Simulation summary

At the PBEsol on rescaled r²SCAN geometries level, Ar at a vacancy trap on the Ni sublattice of NiAl [Pm-3m, No. 221] (Ar with 8 Al and 6 Ni neighbors) (remark: not checked against measurements; the small cell strains the interstitial, raising its energy) shows an Eb of interstitial Ar to the vacancy (no ZPE, Eb > 0 for attraction) of 4.25 eV and an Ar–vacancy binding energy (relative to interstitial Ar, positive for attraction, with r2SCAN ZPE correction) of 4.26 eV.
At the r²SCAN+rVV10 on rescaled r²SCAN geometries level, Ar at a vacancy trap on the Cu sublattice of CuAl2 [I4/mcm, No. 140] (Ar adjacent to 11 Al and 3 Cu, one Al_Cu antisite formed by Al vacating its own site) (remark: not checked against measurements; the small cell strains the interstitial, raising its energy) shows an Eb of interstitial Ar to the vacancy (no ZPE, Eb > 0 for attraction) of 1.74 eV and an Ar–vacancy binding energy (relative to interstitial Ar, positive for attraction, with r2SCAN ZPE correction) of 1.74 eV.